[r2SCAN+U] Li3Ti3Cl14 [P1] (remark: the magnetic order is undecided): total magnetic moment per atom = 0.05 μ_B/atom
[r2SCAN] SrSO4 (strontium sulfate) [I41/amd]: total magnetic moment per atom = 0.00 μ_B/atom
[r2SCAN] Cs2CoF6 (cesium hexafluorocobaltate(IV)) [Fm-3m]: total magnetic moment per atom = 0.11 μ_B/atom
[r2SCAN+rVV10] AgPb2AuI6 [Pm]: total magnetic moment per atom = 0.00 μ_B/atom
[r2SCAN+U] V5F12 [P3]: total magnetic moment per atom = 0.41 μ_B/atom
[r2SCAN+rVV10] NiIrTaTe2 [Pnma]: total magnetic moment per atom = 0.00 μ_B/atom
[r2SCAN+rVV10] TlPbF3 [P4/nmm]: total magnetic moment per atom = 0.00 μ_B/atom
[r2SCAN] Hg9Te [P21]: total magnetic moment per atom = 0.00 μ_B/atom
[HSE06] MgSnN2 [Pmc21]: total magnetic moment per atom = 0.00 μ_B/atom
[HSE06] Cs2Co2O5 [R-3m]: total magnetic moment per atom = 0.00 μ_B/atom
[r2SCAN+rVV10] TlC4Br [Immm]: total magnetic moment per atom = 0.00 μ_B/atom
[r2SCAN] EuYbAs [I4/mmm]: total magnetic moment per atom = 0.00 μ_B/atom
[r2SCAN] Na3PaF8 (sodium octafluoroprotactinate(V)) [I4/mmm]: total magnetic moment per atom = 0.00 μ_B/atom
[r2SCAN] RbCd2Bi2 [P-3m1]: total magnetic moment per atom = 0.00 μ_B/atom
[PBE] Sr(IO3)2 (strontium iodate) [C2/c]: total magnetic moment per atom = 0.00 μ_B/atom
[r2SCAN] VCoAs [F-43m]: total magnetic moment per atom = 0.33 μ_B/atom